DFT results

Formula	Symmetry	Functional	Average atomic basin volume of lanthanum from Bader analysis [Å³]	Average atomic basin volume of europium from Bader analysis [Å³]	Average atomic basin volume of bromine from Bader analysis [Å³]
EuLaBr4	C2/c	r2SCAN+rVV10	22.8	21.0	35.2